Calculated properties

| crystal | space group | case | method | remark | DOS within ~0.2 eV of EF [states/eV per atom] |
|---|---|---|---|---|---|
| MgPd2 | Pnma | (001) surface plane, 4.1 Å film | MGGAC | doubtful | 0.545 |